## Ge₃Ni₅ in #193, neutral Ni vacancy (VNi) (5-fold site), supercell of 32 atoms, under nickel-rich conditions
LDA results
remark: doubtful: it includes the strain energy of another functional's geometry
E_f: 0.46 eV

## D022 VAl3 in I4/mmm, Mn substituting for Al (site 1 of 2), 16.7% Mn
PBEsol+DMFT results
maximum PM-phase persistent d-shell moment: 3.081 μB
maximum equal-time d-shell moment: 3.329 μB

## zinc-blende gallium monoarsenide
PBEsol results
calculated largest eigenvalue gap in the neighborhood of the Fermi level: 0.420 eV
calculated gap between the highest occupied and lowest unoccupied levels: 0.420 eV
measured: band gap 1.42 eV (300 K)

## AsRh₄Sb₃Zr₄ in #215
LDA results
remark: doubtful: it includes the strain energy of another functional's geometry
formation energy: -1.03 eV/atom

## BiCu₂O₂Se₂Y in #99, La-on-Y substitution (LaY), on 1 of 4 sublattice sites
r2SCAN results
lattice constant a: 3.917 Å
c-axis lattice parameter: 8.892 Å
average of the 4 shortest interatomic distances from the doping site: 2.418 Å
relative change in mean atomic volume: 1.513 %

## Ti6WIr5 in Cmmm, (010) surface, 6.4 Å film
r²SCAN+D3(BJ)-ATM+SOC results
workfunction: 4.53 eV

## Al₂O₇Si₂(010) surface in #14, film thickness 9.3 Å
MS0 results
remark: doubtful: it includes the strain energy of another functional's geometry
surface formation energy: 1.16 J m-2

## Cd₂Ge₄Mn₃Re₃ in #65
HISS results
electronic density of states near the Fermi level (within about 0.4 eV): 0.370 states/eV per atom
spin polarization P close to the Fermi level: -38.12 %
maximum atom-resolved spin moment: 4.153 μB

## Ba₃MoO₆ in #148
HISS results
calculated largest eigenvalue gap in the neighborhood of the Fermi level: 4.468 eV
calculated gap between the highest occupied and lowest unoccupied levels: 4.468 eV

## Hf₃Mn₄Ta(110) surface in #123, film thickness 10.9 Å
LDA results
calculated VBM–CBM gap: 0.00 eV

## PbPt₅Si in #123, Bi-on-Si substitution (BiSi), on 1 of 4 sublattice sites
r²SCAN+SOC results
ΔE_sub: 3.90 eV

## Ag8Al in I4/mmm, (100) surface, 4.3 Å film
HISS results
remark: doubtful
electronic density of states near the Fermi level (within about 0.2 eV): 0.180 states/eV per atom

## Al₁₃Ge₂P₁₀Sb₅ in #5, far configuration
HISS results
remark: doubtful: it includes the strain energy of another functional's geometry
pair interaction energy E_int (negative values indicate attraction): -0.247 eV

## Al₃Au₂GaMn₂Rh₄Ti₄ in #42
r2SCAN results
mass density: 9.214 g cm⁻³
mean nearest-neighbour distance: 2.597 Å
lattice constant a: 8.478 Å
lattice parameter b: 8.493 Å
c-axis lattice parameter: 12.59 Å
mean bond length at the Ga site for 13-fold coordination: 2.781 Å

## AlLa₂Pt(112̄0) surface in #160, film thickness 6.8 Å
r2SCAN results
mean nearest-neighbour distance: 2.796 Å
height difference between the highest and lowest nuclei in the film: 4.845 Å
closest atom–atom distance: 2.444 Å

## CoH₆KRb₂ in #225
r2SCAN results
average volume per atom: 14.6 Å^3/atom

## ScGeSe in P4/nmm, (100) surface, 5.5 Å film
r2SCAN results
mean nearest-neighbour distance: 2.565 Å
height difference between the highest and lowest nuclei in the film: 4.070 Å
closest atom–atom distance: 2.546 Å

## LaSeTeTl(112̄0) surface in #160, film thickness 6.7 Å
LDA results
remark: doubtful: it includes the strain energy of another functional's geometry
surface formation energy: 0.66 J m-2

## ordered Ta₀.₇₅Nb₀.₂₅Ru in #139
r2SCAN results
mass density: 13.68 g cm⁻³
mean nearest-neighbour distance: 2.744 Å
lattice constant a: 6.102 Å
c-axis lattice parameter: 6.780 Å
mean bond length at the Ta site for 14-fold coordination: 2.924 Å
mean bond length at the Nb site for 14-fold coordination: 2.924 Å

## HfIn₂O₅ in #63
HISS+SOC results
electron band mass: 0.37 m0

## CuMg₂Sc₃(110) surface in #123, film thickness 9.2 Å
OFR2 results
electronic density of states near the Fermi level (within about 0.2 eV): 1.141 states/eV per atom

## Ti2CuAl3 in P3m1, neutral Ti vacancy (next to 6 Al and 6 Ti), 24-atom cell, from the pure elements
PBEsol results
E_f: 2.28 eV

## BeCl₆SbTl in #143, two-dimensional structure, N = 2 layers
rev-vdW-DF2 results
remark: doubtful
E_vac − E_VBM: 4.40 eV

## Ba₂NaNi₃O₆ in #69, neutral Ba vacancy (VBa) (10-fold site), periodic cell with 24 atoms
PBEsol results
net spin magnetisation per cell: 4 μB
maximum atom-resolved spin moment: 0.546 μB